{"formula": "ORb(100) surface", "sg": "Immm", "case": "8.3 Å thick layer", "xc": "DFT (r2SCAN)", "surface energy [J/m2]": 0.4}
{"formula": "Cd2GeO6Si", "sg": "R-3", "xc": "DFT-PBEsol", "density [g/cm³]": 7.135, "mean distance to the nearest neighbour [Å]": 1.906, "lattice constant a [Å]": 5.177, "lattice constant c [Å]": 12.68, "mean distance from Cd to its 3 nearest neighbours [Å]": 2.194}
{"formula": "monoclinic nickel diphosphide(001) surface", "case": "7.3 Å thick layer", "xc": "DFT (r2SCAN)", "mean distance to the nearest neighbour [Å]": 2.175, "distance between the film's outermost nuclei [Å]": 6.150, "shortest distance between two atoms [Å]": 2.149}
{"formula": "AlAs3Ga2(010) surface", "sg": "Imm2", "case": "6.0 Å thick layer", "xc": "HSE06@PBE", "ionization energy [eV]": 5.6}
{"formula": "ZrTa2Si6", "sg": "C222", "xc": "MACE-MPA-0 (machine-learned potential)", "remark": "without LO-TO splitting", "highest zone-center phonon frequency [cm-1]": 380}
{"formula": "Mg2CdO3", "sg": "Immm", "case": "(010) surface, 4.4 Å film", "xc": "DFT-PBEsol", "mean distance to the nearest neighbour [Å]": 2.150, "distance between the film's outermost nuclei [Å]": 2.497, "shortest distance between two atoms [Å]": 2.105}
{"formula": "SSe2Zn3(10-10) surface", "sg": "P6_3mc", "case": "6.9 Å thick layer", "xc": "RPBE+U", "computed smallest direct gap [eV]": 2.262}
{"formula": "CaHNaO4Si", "sg": "P2_1", "xc": "PBE0@PBE", "computed widest gap near the Fermi level [eV]": 7.146, "computed gap between filled and empty levels [eV]": 7.146}